Computed values

Formula; Case; Functional; Remark; net growth per cycle of aluminum at a deposition temperature of 300 °C [atoms/nm²]; net growth per cycle of nickel at a deposition temperature of 300 °C [atoms/nm²]
thermal ALD of Ni2Al3 on Al-terminated Ni2Al3(10-11) from Ni(iPr-amd)2, then Al(CH3CH(CH2)CH3)3; doses: 10 Pa for 2 s then 100 Pa for 10 s, with 5 s purges, iPr-amd: N,N'-diisopropylacetamidinate; a mean-field microkinetic model on r2SCAN+rVV10//rev-vdW-DF2 (worse than guessing on published processes); "this model missed its lab check; the precursor already loosens a ligand as it lands; the model has no sink for the precursor's carbon, so any that stays limits growth; saturation is unsure, as dense layers rebuild the surface; the cycles deposit an excess of the co-reactant's metal, off the film's composition, with solid AlN favoured; the co-reactant alone keeps depositing its own metal"; 300; 0.62